DFT results

At the PBEsol level, V2NiMnO7 in No. 5 ([001] axis strained uniaxially by -4.5%) (remark: not the ground state) shows a volume of 11.6 Å³ per atom.